{"formula": "amorphous SiO₂ surface with an OH density of 4.1 nm⁻²", "case": "Mo(CO)6 adsorbed on a full inhibitor layer of octylphosphonic acid (bound by OctPO3H2 + OH* → PC8H18O3* + H2O; 4.1 per nm²), less one molecule per cell,, 1.45 nm² supercell, gas pressure 10 Pa", "xc": "transition-state theory on HSE06-D3(BJ)//r2SCAN+rVV10", "remark": "not checked against measurements; one patch of a glass that a learned potential made; the reference layer relaxed to a lower form; the slab has a lower form; with estimated vibrations", "log10 of the equilibrium fractional coverage by the intact molecule, ignoring reactions (250 °C)": -8.4}
{"formula": "amorphous HfO₂ surface with an OH density of 6.7 nm⁻²", "case": "HfCl4 adsorbed on a full inhibitor layer of phenylphosphonic acid (bound by PhPO3H2 + OH* → PC6H5O3* + H* + H2O; 3.3 per nm²), 1.19 nm² supercell, gas pressure 10 Pa", "xc": "transition-state theory on HSE06-D3(BJ)//r2SCAN+rVV10", "remark": "not checked against measurements; it binds more strongly between the inhibitors; one patch of a glass that a learned potential made; rates may be too high at low temperature; with estimated vibrations", "log10 of the equilibrium fractional coverage by the intact molecule, ignoring reactions (250 °C)": -2.9}
{"formula": "W(110), with half a layer of O in threefold hollows (2×1)", "case": "bis(ethylcyclopentadienyl)ruthenium adsorbed on a full inhibitor layer of butanethiol (bound by BuSH → C4H9S* + ½ H2; 5.3 per nm²), less one molecule per cell,, 1.70 nm² cell, gas at 10 Pa", "xc": "transition-state theory on rev-vdW-DF2//r2SCAN+rVV10", "remark": "not checked against measurements; the reference layer relaxed to a lower form; with estimated vibrations", "log10 of the equilibrium fractional coverage by the intact molecule, ignoring reactions (250 °C)": -9.0}
{"formula": "TiN(100) (clean surface)", "case": "bis(ethylcyclopentadienyl)ruthenium adsorbed on a full inhibitor layer of benzaldehyde (bound by benzaldehyde → benzaldehyde*; 2.2 per nm²), 1.78 nm² supercell, gas pressure 10 Pa", "xc": "transition-state theory on r2SCAN+rVV10", "remark": "not checked against measurements; with estimated vibrations", "log10 of the equilibrium fractional coverage by the intact molecule, ignoring reactions (250 °C)": -6.7}
{"formula": "clean Ru(0001) surface", "case": "bis(ethylcyclopentadienyl)ruthenium adsorbed on a full inhibitor layer of (3-aminopropyl)triethoxysilane (bound by APTES → SiC9H22NO3* + ½ H2; 1.3 per nm²), less one molecule per cell,, 1.57 nm² supercell, gas pressure 10 Pa", "xc": "transition-state theory on r2SCAN+rVV10", "remark": "not checked against measurements; with estimated vibrations", "log10 of the equilibrium fractional coverage by the intact molecule, ignoring reactions (250 °C)": 0.0}
{"formula": "clean Cu(100) surface", "case": "tetrakis(dimethylamido)hafnium adsorbed on a full inhibitor layer of butanethiol (bound by BuSH → C4H9S* + ½ H2; 5.9 per nm²), 1.01 nm² supercell, gas pressure 10 Pa", "xc": "transition-state theory on optB88-vdW//r2SCAN+rVV10", "remark": "not checked against measurements; with estimated vibrations", "log10 of the equilibrium fractional coverage by the intact molecule, ignoring reactions (250 °C)": -7.1}